First-principles data

Crystal; Symmetry; Method; Result
ZrAgAl; Pnma, no. 62; DFT-r2SCAN; "⟨V_Bader⟩(Zr) 16.9 Å^3; ⟨V_Bader⟩(Ag) 23.6 Å^3; ⟨V_Bader⟩(Al) 15.3 Å^3"
Cu6ZnSi; P-6m2; DFT-r2SCAN; "imaginary dielectric function ε_2 (interband only) at 0.5 eV 67; imaginary dielectric function ε_2 (interband only) at 0.75 eV 77; imaginary dielectric function ε_2 (interband only) at 1 eV 54; imaginary dielectric function ε_2 (interband only) at 1.25 eV 23; imaginary dielectric function ε_2 (interband only) at 1.5 eV 12; imaginary dielectric function ε_2 (interband only) at 2 eV 7.4"
CaNi2Ga2; P4/nmm; DFT-r2SCAN; "elastic stiffness constant C11 145 GPa; elastic stiffness constant C12 51.3 GPa; elastic stiffness constant C13 92.4 GPa; elastic stiffness constant C33 114 GPa; elastic stiffness constant C44 33.8 GPa; elastic stiffness constant C66 15.5 GPa"
KGe3As3; Pnma; r2SCAN+rVV10 shifted to the HSE06 gap; "refractive index in the long-wavelength limit 3.35; electronic dielectric constant 11.2; n(589 nm) 4.00; long-wavelength birefringence 0.332; birefringence Δn at 589 nm 0.747; photon energy hν at the 1 per micron onset of direct absorption 1.42 eV"
Bi6CrO12; R-3; DFT-r2SCAN; "effective mass of electrons in the (001) plane 1.7 m_e; conduction-band effective mass along c 1.2 m_e"
Ti3Fe8Al; P3m1, no. 156; DFT-r2SCAN; "occupation n_3d per Ti atom 2.9; DOS-weighted average of E − E_F over occupied Ti 3d states -1.98 eV; occupation n_3d per Fe atom 6.8; DOS-weighted average of E − E_F over occupied Fe 3d states -2.53 eV; occupation n_3p per Al atom 2.7; DOS-weighted average of E − E_F over occupied Al 3p states -3.54 eV"
La3Pd5Si; Imma, no. 74; DFT-r2SCAN; "real part of the relative permittivity at 633 nm 1.0; imaginary permittivity ε″ at 633 nm 18"
Sr2La4Sb3O2; I4/mmm, no. 139; r2SCAN+rVV10; electronic density of states N(E_F) with SO coupling 0.25 per eV per atom
Ta2CSb2; R-3m, no. 166; r2SCAN+rVV10; electronic density of states N(E_F) with SO coupling 0.43 per eV per atom
LaAu2Ge3; I4/mmm, no. 139; DFT-r2SCAN; "imaginary dielectric function ε_2 (interband only) at 3 eV 14; imaginary dielectric function ε_2 (interband only) at 5 eV 7.4"
MgRh2Ga4; P42/mnm, no. 136; DFT-r2SCAN; "Rh-4d N(E_F) per eV per Rh atom 0.36; Ga-4s N(E_F) per eV per Ga atom 0.057; Ga-4p N(E_F) per eV per Ga atom 0.29"
SrNi(SeO4)2; R-3, no. 148; DFT-HSE06; maximum absolute local magnetic moment on Ni (atomic-sphere integration) 1.75 μB
Yb4Mg4Fe3H22; P-43m, no. 215; DFT-r2SCAN; "imaginary dielectric function ε_2 (interband only) at 3 eV 1.6; imaginary dielectric function ε_2 (interband only) at 5 eV 2.7"
tetragonal calcium manganite; -; r2SCAN+U; total magnetic moment per atom 0.00 Bohr magnetons per atom
CoRh2Te4; C2/m, no. 12; DFT-r2SCAN; "NN Rh–Te separation 2.65 Å; NN Co–Te separation 2.71 Å"
Sr4SnTe5; I4/mmm; r2SCAN+rVV10 shifted to the HSE06 gap; "computed offset of the absorption onset above the band gap 0.00 eV; photon energy hν at the 10 per micron onset of direct absorption 1.55 eV; α_dir(589 nm) 34 per μm; limiting efficiency of a 0.5-micrometre-thick solar cell based on the direct absorption spectrum 32.6 %"
ScZr4; Imma, no. 74; DFT-r2SCAN; "modulus of rigidity 45.3 GPa; tensile modulus 116 GPa; transverse contraction ratio 0.27; mass density 5.82 g/cm³; incompressibility K 85.4 GPa; universal anisotropy index A^U 0.61"
Ba2CaMg3F12; R-3m; DFT-r2SCAN; "basal-plane hole effective mass 9.9 m_e; effective mass of holes in the c direction 7.7 m_e"
PdAuZn6; C2/m, no. 12; DFT-r2SCAN; B_0 112 GPa
C6H2Ag2N2O4; P43, no. 78; r2SCAN+rVV10; "basal-plane hole effective mass 4.4 m_e; effective mass of holes in the c direction 3.9 m_e"
ZnCr2O4; Fd-3m; r2SCAN+U; "magnitude of C_Q(Cr) 2.51 MHz; Cr NQR frequency ν_NQR (highest line) 1.28 MHz; main component V_zz of the EFG tensor at O 2.13 ×10²¹ V/m²; EFG asymmetry parameter η at the O site 0.01; magnitude of C_Q(O) 1.32 MHz; O NQR frequency ν_NQR (highest line) 0.396 MHz"
Cr3As; Pm-3n, no. 223; DFT-r2SCAN; "shortest Cr–Cr distance 2.36 Å; NN Cr–As separation 2.64 Å"
SiH2Br2; Fdd2, no. 43; r2SCAN+rVV10; energy offset between the first and second valence bands 0.00 eV
K3Pm2TbS6; C2/m; r2SCAN+rVV10; energy offset between the first and second valence bands 0.00 eV